First-principles data

## cyclic CH2CH2CH2CH2CH2CH2CH2CH2 adsorbed on the Ir(211) surface
rev-vdW-DF2 results
shortest bond from adsorbate H to surface Ir: 1.90 Å
longest C-H bond length within the adsorbate: 1.16 Å
longest C-C bond length within the adsorbate: 1.54 Å